HSE06, with the vacuum from r²SCAN+rVV10 predicts that the (001) surface of Na2SrCaAs2 [P4/nmm] has an ionisation energy calculated with HSE06 of 2.41 eV and an electron affinity χ calculated with HSE06 of 0.97 eV.